Computed values

According to PBE, SnAl$_2$HfO$_6$ in #123 has a Debye temperature from elastic constants of 613.9 K. According to r2SCAN, Y$_2$ScGaN$_4$ in #10 has a Debye temperature from elastic constants of 593.9 K.